Relaxed structures from a DFT study of the aqueous equilibrium [Ce(H2O)8]³⁺ + H2PO2⁻ ⇌ [Ce(H2PO2)(H2O)7]²⁺ + H2O; ligand, in any protonation state: hypophosphite

They can include metastable forms and fragments. Learned potentials proposed many of the starting structures.

A dissolved species (1 Ce, 14 H, 8 O and 1 P atoms, charge +2, doublet), relaxed in B3LYP-D4 in a continuum of water:
24
pbc="F F F"
Ce 0.088 -0.221 0.289
O 1.532 1.04 -1.075
P 1.46 2.072 -2.207
O 0.071 2.505 -2.618
H 2.154 1.542 -3.311
H 2.224 3.187 -1.812
O 1.888 0.015 2.099
O -0.725 1.627 1.845
O -0.546 -1.667 -1.745
O 1.235 -2.507 0.522
O -1.625 1.154 -1.02
O -2.005 -1.325 1.296
H 1.57 -2.761 1.397
H -0.631 1.516 2.805
H -2.11 -2.286 1.208
H 1.939 -0.665 2.79
H -1.306 -1.375 -2.273
H -1.113 1.691 -1.686
H -0.642 -2.629 -1.657
H -2.239 -1.119 2.215
H 1.925 0.864 2.568
H -1.621 1.972 1.704
H -2.286 0.656 -1.525
H 0.765 -3.288 0.188

A dissolved species (1 Ce, 12 H, 7 O and 1 P atoms, charge +2, doublet), relaxed in B3LYP-D4 in a continuum of water:
21
pbc="F F F"
Ce 0.353 -0.053 0.283
O -0.145 -1.485 -1.498
P -1.389 -2.103 -2.156
O -2.704 -1.813 -1.471
H -1.423 -1.662 -3.493
H -1.174 -3.491 -2.243
O 2.684 0.957 0.208
O 1.233 -1.629 2.07
O 0.025 1.852 -1.354
O -2.122 -0.239 0.615
O -0.058 1.734 2.061
H 0.351 2.738 -1.131
H 2.81 1.886 -0.045
H -2.486 -0.793 -0.132
H -0.93 2.155 2.137
H 1.844 -2.339 1.814
H 0.59 2.45 2.164
H 1.604 -1.243 2.881
H 0.273 1.705 -2.281
H 3.308 0.794 0.934
H -2.643 0.579 0.637

A dissolved species (1 Ce, 12 H, 7 O and 1 P atoms, charge +2, doublet), relaxed in B3LYP-D4 in a continuum of water:
21
pbc="F F F"
Ce 0.042 0.037 -0.426
O 0.151 -2.036 0.651
P -0.303 -2.709 1.955
O -1.053 -1.823 2.922
H -1.084 -3.826 1.602
H 0.841 -3.254 2.569
O 2.32 -0.027 -1.514
O -1.327 0.537 1.652
O -0.694 -0.652 -2.763
O 1.465 1.688 0.856
O -1.457 2.004 -1.083
H 2.112 2.239 0.387
H -1.268 -0.26 2.246
H 2.786 0.805 -1.698
H -1.6 2.689 -0.409
H -1.641 -0.819 -2.901
H 1.026 2.276 1.491
H -1.251 2.483 -1.902
H 2.418 -0.567 -2.315
H -0.421 -0.086 -3.505
H -1.062 1.302 2.186

A dissolved species (1 Ce, 16 H, 9 O and 1 P atoms, charge +2, doublet), relaxed in B3LYP-D4 in a continuum of water:
27
pbc="F F F"
Ce 0.173 -0.136 0.09
O -1.468 0.504 -1.515
P -2.711 1.389 -1.629
O -3.056 2.216 -0.41
H -2.539 2.226 -2.749
H -3.798 0.561 -1.975
O 1.46 -0.042 -2.172
O 1.617 1.994 0.04
O -1.535 -1.496 1.453
O -1.175 1.616 1.407
O 1.009 0.088 2.569
O -0.209 -2.443 -1.042
O 2.392 -1.449 0.426
H 2.688 -1.975 -0.335
H -1.54 -1.336 2.41
H 1.848 -0.352 2.777
H 1.861 2.376 0.898
H 2.105 -0.748 -2.338
H 0.203 -2.507 -1.918
H -1.935 1.899 0.829
H 0.88 -0.035 -2.95
H 3.168 -0.933 0.696
H -1.54 -2.461 1.352
H -1.568 1.306 2.237
H 0.108 -3.22 -0.555
H 1.12 1.003 2.874
H 2.44 1.954 -0.472

A dissolved species (1 Ce, 14 H, 8 O and 1 P atoms, charge +2, doublet), relaxed in B3LYP-D4 in a continuum of water:
24
pbc="F F F"
Ce -0.214 -0.165 -0.198
O 1.752 -0.427 1.089
P 2.268 -0.05 2.483
O 1.253 0.57 3.418
H 3.366 0.816 2.312
H 2.819 -1.209 3.061
O -1.042 0.755 2.03
O -0.086 2.376 -0.417
O 0.231 -2.427 -1.314
O -2.065 -1.744 0.554
O 1.566 0.258 -2.016
O -1.647 0.332 -2.279
H -2.439 -2.393 -0.062
H -2.354 0.992 -2.196
H 1.27 0.693 -2.832
H -0.516 -3.003 -1.543
H -0.254 0.77 2.641
H -0.059 2.755 -1.31
H 2.347 0.757 -1.728
H -1.395 1.658 2.023
H -0.738 2.904 0.071
H -2.052 -0.424 -2.733
H -2.819 -1.372 1.039
H 0.808 -2.419 -2.095

A dissolved species (1 Ce, 16 H, 9 O and 1 P atoms, charge +2, doublet), relaxed in B3LYP-D4 in a continuum of water:
27
pbc="F F F"
Ce -0.045 -0.14 -0.233
O -0.498 0.7 1.956
P 0.167 1.509 3.071
O 1.584 1.968 2.808
H 0.12 0.737 4.249
H -0.658 2.617 3.348
O 1.426 -0.052 -2.383
O 2.173 1.01 0.37
O -2.539 0.48 -0.547
O -1.046 -1.74 -2.036
O -0.256 2.291 -1.099
O 1.668 -2.023 0.115
O -1.243 -2.067 1.039
H 0.999 0.309 -3.177
H 1.796 -0.905 -2.661
H 2.064 1.438 1.263
H 2.471 1.709 -0.232
H -2.849 1.171 0.06
H -3.148 -0.265 -0.417
H -1.816 -2.279 -1.796
H -0.425 -2.352 -2.461
H 0.582 2.738 -1.297
H -0.822 2.449 -1.872
H 2.525 -1.945 -0.333
H 1.371 -2.933 -0.043
H -1.792 -1.753 1.775
H -1.811 -2.67 0.533

A dissolved species (1 Ce, 16 H, 9 O and 1 P atoms, charge +2, doublet), relaxed in B3LYP-D4 in a continuum of water:
27
pbc="F F F"
Ce -0.234 -0.153 -0.017
O 2.132 -0.251 0.14
P 3.318 0.717 0.1
O 2.976 2.189 0.034
H 4.12 0.457 1.229
H 4.128 0.357 -0.994
O 0.301 2.364 -0.215
O 0.46 0.168 -2.496
O -2.514 -1.053 0.903
O -0.279 0.905 2.315
O -2.215 1.03 -1.27
O 0.232 -2.064 1.682
O -0.458 -2.417 -1.251
H 1.293 2.428 -0.15
H 0.069 2.73 -1.082
H 1.032 -0.521 -2.871
H -0.26 0.281 -3.136
H -3.277 -0.479 0.731
H -2.561 -1.264 1.849
H -0.526 1.842 2.367
H -0.791 0.458 3.007
H -2.756 1.633 -0.735
H -2.848 0.423 -1.684
H 0.92 -1.861 2.336
H -0.512 -2.419 2.195
H -0.768 -2.391 -2.17
H -0.98 -3.111 -0.818

A dissolved species (1 Ce, 16 H, 9 O and 1 P atoms, charge +2, doublet), relaxed in B3LYP-D4 in a continuum of water:
27
pbc="F F F"
Ce 0.196 -0.098 -0.286
O 0.076 1.588 1.452
P -0.864 1.754 2.647
O -1.872 0.632 2.823
H -1.53 2.988 2.523
H -0.083 1.89 3.811
O -0.639 -2.401 -1.105
O -0.931 0.96 -2.339
O -0.336 -1.489 1.84
O 2.42 -0.938 0.679
O 1.735 1.866 -0.975
O -2.396 -0.036 0.147
O 1.695 -0.836 -2.283
H -0.493 -2.602 -2.043
H -1.575 -2.599 -0.94
H -0.341 1.253 -3.052
H -1.634 0.453 -2.775
H -0.964 -0.926 2.352
H -0.799 -2.326 1.679
H 3.218 -0.446 0.428
H 2.454 -1.013 1.646
H 2.534 1.635 -1.475
H 2.038 2.423 -0.24
H -2.855 0.673 -0.33
H -2.455 0.207 1.1
H 1.233 -0.936 -3.131
H 2.168 -1.673 -2.151

A dissolved species (1 Ce, 18 H, 10 O and 1 P atoms, charge +2, doublet), relaxed in B3LYP-D4 in a continuum of water:
30
pbc="F F F"
Ce -0.213 -0.275 0.195
O 0.852 0.618 -1.884
P 1.201 2.032 -2.339
O 0.755 3.133 -1.39
H 0.649 2.246 -3.617
H 2.592 2.112 -2.542
O -1.829 0.334 2.156
O 0.814 -0.636 2.612
O 1.171 1.788 1.009
O -0.222 -1.89 -1.891
O 2.171 -1.311 0.017
O -1.53 1.925 -0.34
O -2.63 -0.903 -0.523
O -0.686 -2.686 1.04
H 0.097 -3.201 1.292
H -2.223 1.212 2.028
H 2.617 -0.95 -0.766
H 0.819 2.212 1.807
H -2.632 -1.675 -1.111
H 1.68 -0.219 2.744
H 0.294 -2.702 -1.771
H -0.868 2.528 -0.751
H 0.308 -1.331 -2.487
H -3.262 -1.113 0.183
H 0.93 -1.558 2.893
H 1.097 2.46 0.29
H -1.314 0.396 2.977
H -2.224 1.804 -1.006
H 2.755 -1.1 0.763
H -1.169 -3.247 0.412

A dissolved species (1 Ce, 14 H, 8 O and 1 P atoms, charge +2, doublet), relaxed in B3LYP-D4 in a continuum of water:
24
pbc="F F F"
Ce 0.071 -0.04 -0.065
O 0.201 2.508 0.371
P -0.773 2.895 -0.737
O -1.226 1.63 -1.465
H -0.18 3.799 -1.637
H -1.88 3.587 -0.213
O 0.869 -2.397 0.576
O 1.371 0.277 2.148
O -1.885 -1.688 -0.48
O 0.385 -0.839 -2.506
O 2.533 0.224 -0.693
O -1.78 0.316 1.688
H 1.642 -2.478 1.157
H 0.211 -3.017 0.929
H 1.047 -0.253 2.894
H 1.352 1.196 2.46
H -1.805 -2.187 -1.309
H -2.762 -1.274 -0.515
H 0.66 -1.761 -2.636
H -0.396 -0.723 -3.071
H 3.185 0.137 0.021
H 2.881 -0.299 -1.433
H -1.533 0.868 2.447
H -2.186 -0.48 2.068

A dissolved species (1 Ce, 16 H, 9 O and 1 P atoms, charge +2, doublet), relaxed in B3LYP-D4 in a continuum of water:
27
pbc="F F F"
Ce 0.193 -0.1 -0.295
O 0.025 1.588 1.441
P -0.915 1.725 2.639
O -1.882 0.568 2.824
H -1.628 2.933 2.512
H -0.136 1.895 3.799
O -0.516 -2.467 -1.041
O -0.973 0.933 -2.339
O -0.274 -1.481 1.846
O 2.469 -0.819 0.643
O 1.648 1.927 -0.993
O -2.4 -0.122 0.148
O 1.696 -0.781 -2.311
H -0.431 -2.664 -1.988
H -1.409 -2.757 -0.795
H -0.4 1.222 -3.067
H -1.686 0.423 -2.756
H -0.923 -0.94 2.356
H -0.691 -2.345 1.71
H 3.227 -0.273 0.379
H 2.52 -0.881 1.611
H 2.452 1.733 -1.501
H 1.933 2.495 -0.26
H -2.89 0.566 -0.328
H -2.463 0.121 1.101
H 1.229 -0.916 -3.152
H 2.227 -1.583 -2.183

A dissolved species (1 Ce, 16 H, 9 O and 1 P atoms, charge +2, doublet), relaxed in B3LYP-D4 in a continuum of water:
27
pbc="F F F"
Ce -0.052 0.23 -0.231
O 0.656 -1.786 0.855
P 0.133 -2.811 1.862
O -1.21 -2.505 2.488
H 0.092 -4.064 1.218
H 1.111 -2.967 2.864
O 0.843 2.063 -1.837
O -0.537 -1.568 -1.997
O -0.856 2.559 0.671
O 2.297 -0.444 -1.186
O -2.089 1.025 -1.646
O 1.538 1.107 1.599
O -2.083 -0.32 1.203
H -2.366 0.38 1.811
H 0.157 -2.225 -2.164
H -1.787 2.759 0.484
H -2.818 0.392 -1.739
H 2.614 -1.235 -0.721
H 1.751 1.993 -2.173
H 2.33 0.564 1.743
H -0.831 -1.27 -2.872
H 1.862 2.018 1.511
H 0.759 2.972 -1.508
H -0.752 2.698 1.626
H -1.865 -1.113 1.766
H 3.004 0.212 -1.083
H -1.9 1.334 -2.546

A dissolved species (1 Ce, 14 H, 8 O and 1 P atoms, charge +2, doublet), relaxed in B3LYP-D4 in a continuum of water:
24
pbc="F F F"
Ce 0.065 -0.062 -0.218
O 0.485 0.787 1.952
P -0.3 1.095 3.232
O -1.766 0.725 3.214
H 0.354 0.447 4.298
H -0.148 2.467 3.508
O -1.332 1.236 -1.924
O -0.96 -2.111 -1.406
O 1.687 -0.575 -2.159
O 1.298 2.139 -0.732
O -2.202 -0.453 0.843
O 1.463 -1.942 0.748
H -1.873 0.717 -2.542
H -0.879 1.899 -2.469
H -0.393 -2.637 -1.993
H -1.427 -2.755 -0.85
H 1.812 0.116 -2.829
H 1.556 -1.398 -2.656
H 1.999 2.382 -0.106
H 1.683 2.266 -1.614
H -2.978 -0.11 0.374
H -2.19 -0.012 1.738
H 2.09 -1.702 1.45
H 1.957 -2.517 0.141

A dissolved species (1 Ce, 14 H, 8 O and 1 P atoms, charge +2, doublet), relaxed in B3LYP-D4 in a continuum of water:
24
pbc="F F F"
Ce 0.073 -0.166 0.319
O 1.55 0.996 -1.108
P 1.482 2.006 -2.26
O 0.095 2.443 -2.675
H 2.168 1.449 -3.356
H 2.256 3.123 -1.89
O 1.808 0.117 2.186
O -0.772 1.668 1.878
O -0.567 -1.632 -1.699
O 1.299 -2.411 0.526
O -1.62 1.207 -1.012
O -2.007 -1.3 1.316
H 1.437 -2.769 1.418
H -0.68 1.557 2.838
H -2.134 -2.25 1.163
H 2.421 -0.617 2.353
H -1.286 -1.309 -2.265
H -1.096 1.7 -1.701
H -0.737 -2.579 -1.574
H -2.213 -1.157 2.254
H 1.495 0.4 3.061
H -1.679 1.983 1.735
H -2.293 0.701 -1.494
H 1 -3.161 -0.013

A dissolved species with 12 outer waters (1 Ce, 42 H, 22 O and 1 P atoms, charge +2, doublet), relaxed in B3LYP-D4 in a continuum of water:
66
pbc="F F F"
Ce 1.15 0.812 -0.438
O 2.267 2.291 -1.961
P 2.111 3.665 -2.61
O 0.778 4.354 -2.415
H 2.384 3.524 -3.985
H 3.15 4.49 -2.134
O -0.938 0.574 1.16
O 2.688 0.028 1.504
O 1.777 2.789 1.068
O 0.033 -0.208 -2.485
O 3.062 -0.555 -1.447
O -0.643 2.645 -0.905
O -2.299 -0.544 -1.087
O 0.521 -1.761 0.312
H 0.785 -1.757 1.245
H -1.193 1.49 1.417
H 2.681 -1.153 -2.134
H 1.36 2.708 1.968
H -2.461 -1.462 -0.792
H 2.29 0.011 2.387
H -0.855 -0.475 -2.149
H -0.236 3.327 -1.499
H 0.509 -1.03 -2.755
H -1.851 -0.148 -0.31
H 3.101 -0.854 1.362
H 1.46 3.632 0.709
H -0.579 0.161 1.988
H -1.534 2.431 -1.268
H 3.489 -1.154 -0.796
H -0.412 -2.08 0.322
O -2.502 -0.862 4.554
H -2.672 -1.795 4.754
H -3.008 -0.677 3.728
O -4.203 2.475 1.031
H -4.144 1.581 1.429
H -3.987 2.33 0.084
O -1.612 3.233 1.651
H -1.232 3.292 0.747
H -2.577 3.076 1.505
O -2.032 -2.877 0.382
H -2.035 -3.824 0.169
H -2.456 -2.811 1.253
O -3.598 -0.12 2.108
H -2.72 -0.026 1.686
H -4.048 -0.812 1.599
O 1.993 -3.805 -0.736
H 1.368 -3.149 -0.338
H 1.65 -4.679 -0.496
O 3.876 -2.283 0.584
H 4.769 -2.625 0.739
H 3.348 -3.025 0.208
O 1.698 -2.299 -3.07
H 1.774 -3.033 -2.423
H 1.991 -2.644 -3.946
O -0.044 -0.291 3.555
H -0.886 -0.571 4
H 0.57 -1.035 3.644
O 0.453 2.522 3.433
H -0.378 2.796 2.99
H 0.347 1.557 3.572
O -3.247 1.958 -1.568
H -3.127 0.981 -1.56
H -3.677 2.171 -2.41
O 2.519 -3.132 -5.562
H 1.889 -3.717 -6.013
H 3.351 -3.632 -5.555

A dissolved species with 12 outer waters (1 Ce, 42 H, 22 O and 1 P atoms, charge +2, doublet), relaxed in B3LYP-D4 in a continuum of water:
66
pbc="F F F"
Ce 0.033 0.196 -0.67
O 1.087 1.42 -2.568
P 1.451 2.877 -2.819
O 1.056 3.837 -1.705
H 0.865 3.294 -4.029
H 2.837 2.971 -3.047
O -1.476 0.811 1.452
O 0.955 -0.562 1.745
O 1.332 2.18 0.504
O 0.122 -1.174 -2.88
O 2.423 -0.808 -0.8
O -1.347 2.457 -0.978
O -2.356 -0.099 -1.656
O -0.683 -2.218 -0.176
H 0.125 -2.783 -0.222
H -1.266 1.752 1.68
H 2.886 -0.953 -1.662
H 0.732 2.549 1.2
H -2.535 -1.037 -1.879
H 1.868 -0.225 1.829
H 0.574 -2.05 -2.883
H -0.675 3.12 -1.236
H 0.661 -0.597 -3.445
H -3.029 0.115 -0.97
H 0.999 -1.5 2.034
H 1.362 2.881 -0.188
H -0.996 0.283 2.112
H -1.926 2.367 -1.75
H 3.03 -0.321 -0.2
H -1.346 -2.584 -0.81
O 1.802 -3.401 -0.05
H 2.142 -2.485 -0.184
H 1.656 -3.494 0.915
O 3.439 -1.543 -3.214
H 4.354 -1.862 -3.21
H 2.884 -2.354 -3.2
O 3.451 0.703 1.24
H 2.841 1.449 1.024
H 4.26 1.091 1.603
O -3.971 0.209 0.565
H -4.638 0.885 0.757
H -3.153 0.481 1.048
O -0.208 4.137 4.65
H -0.934 3.866 5.234
H 0.586 3.753 5.055
O -1.801 -2.805 2.237
H -1.923 -1.992 2.752
H -1.414 -2.507 1.376
O 0.953 -3.238 2.598
H 1.299 -3.462 3.475
H -0.027 -3.272 2.67
O 1.531 -3.536 -2.804
H 1.577 -3.777 -1.854
H 1.299 -4.345 -3.284
O -0.287 5.393 0.225
H 0.251 6.132 0.546
H 0.254 4.966 -0.473
O -4.235 -2.573 0.658
H -3.519 -2.795 1.287
H -4.249 -1.589 0.665
O -2.843 -2.839 -1.666
H -3.068 -3.589 -2.236
H -3.456 -2.867 -0.885
O -0.594 3.319 2.047
H -0.452 3.618 2.975
H -0.568 4.122 1.474

A dissolved species with 12 outer waters (1 Ce, 40 H, 21 O and 1 P atoms, charge +2, doublet), relaxed in B3LYP-D4 in a continuum of water:
63
pbc="F F F"
Ce -0.333 0.728 2.108
O -0.414 2.445 3.74
P -1.48 3.374 4.336
O -2.918 3.016 4.041
H -1.202 4.681 3.892
H -1.262 3.424 5.727
O -0.683 -1.129 -1.411
O -1.467 1.151 -0.148
O -1.133 -1.565 1.382
O 1.466 -0.77 2.983
O 1.56 1.619 0.708
O -2.765 0.561 2.82
O 1.871 -0.202 -1.277
H 0.297 -1.019 -1.373
H -0.899 -2.076 -1.585
H -1.229 1.901 -0.738
H -1.269 0.34 -0.674
H -1.012 -1.557 0.408
H -0.533 -2.272 1.721
H 1.352 -1.713 2.731
H 2.36 -0.486 2.649
H 1.656 1.069 -0.115
H 1.334 2.549 0.448
H -3.354 0.395 2.042
H -3.012 1.432 3.215
H 1.995 0.106 -2.204
H 2.681 -0.697 -1.023
O 0.724 -3.366 2.284
H 0.772 -3.949 1.489
H 0.465 -3.942 3.02
O -3.799 -2.597 -0.285
H -4.53 -2.883 -0.852
H -2.997 -2.995 -0.689
O 4.107 -1.508 -0.248
H 3.985 -2.445 -0.027
H 4.944 -1.472 -0.739
O -0.965 0.645 -3.566
H -0.972 -0.05 -2.871
H -1.061 1.48 -3.065
O 1.528 3.486 -3.256
H 1.741 2.556 -3.51
H 2.203 3.733 -2.605
O 3.725 0.263 1.909
H 3.143 0.929 1.486
H 3.951 -0.354 1.179
O -4.045 0.107 0.433
H -3.929 -0.834 0.165
H -3.271 0.569 0.053
O 1.732 0.815 -3.834
H 0.746 0.691 -3.879
H 2.096 0.435 -4.647
O -0.827 3.132 -1.995
H -1.485 3.752 -2.345
H 0.019 3.308 -2.494
O 0.607 -4.859 -0.036
H 1.417 -4.82 -0.572
H 0.48 -5.805 0.148
O 0.59 4.092 0.253
H -0.002 3.889 -0.503
H 1.165 4.806 -0.062
O -1.477 -3.712 -1.475
H -0.773 -4.19 -0.976
H -1.611 -4.216 -2.292

A dissolved species with 12 outer waters (1 Ce, 40 H, 21 O and 1 P atoms, charge +2, doublet), relaxed in B3LYP-D4 in a continuum of water:
63
pbc="F F F"
Ce 0.37 0.829 0.543
O 0.497 1.922 2.71
P -0.352 2.101 3.962
O -1.856 2.026 3.767
H -0.012 3.335 4.547
H 0.042 1.139 4.913
O -0.932 -0.767 -1.018
O -0.557 2.89 -0.639
O -0.054 -1.104 2.164
O 2.588 -0.498 0.929
O 2.229 2.701 0.62
O -2.123 1.083 1.231
O 1.696 0.834 -1.743
H -0.296 -1.174 -1.658
H -1.399 -1.527 -0.587
H -0.179 3.001 -1.543
H -1.534 2.894 -0.752
H -1.019 -1.196 2.337
H 0.211 -2.003 1.842
H 3.335 0.002 0.518
H 2.828 -0.648 1.857
H 3.09 2.345 0.318
H 2.336 2.908 1.561
H -2.669 1.613 0.604
H -2.146 1.538 2.111
H 1.359 1.55 -2.335
H 1.531 -0.017 -2.211
O -2.786 0.483 -2.593
H -2.137 -0.013 -2.031
H -3.467 -0.16 -2.842
O -2.15 -2.888 0.208
H -2.875 -3.349 -0.241
H -2.539 -2.484 1.017
O 4.587 -4.41 -0.891
H 5.344 -3.958 -1.297
H 4.935 -4.767 -0.058
O 2.349 -2.846 -0.577
H 2.557 -2.05 -0.038
H 3.183 -3.367 -0.66
O 0.376 -3.625 1.177
H 1.061 -3.466 0.485
H -0.488 -3.557 0.719
O 4.13 1.105 -0.604
H 4.969 1.025 -1.082
H 3.401 1.003 -1.264
O -1.454 1.777 -4.612
H -1.149 1.122 -5.258
H -1.954 1.258 -3.934
O -3.27 2.462 -0.811
H -3.28 1.781 -1.529
H -4.07 3 -0.909
O -3.224 -0.121 4.774
H -2.713 0.673 4.476
H -2.707 -0.492 5.504
O 0.538 2.848 -3.149
H 0.982 3.573 -3.614
H -0.161 2.495 -3.763
O 1.066 -1.676 -2.604
H 1.057 -2.135 -3.457
H 1.6 -2.228 -1.971
O -2.856 -1.305 2.313
H -2.78 -0.448 1.831
H -3.058 -1.04 3.241
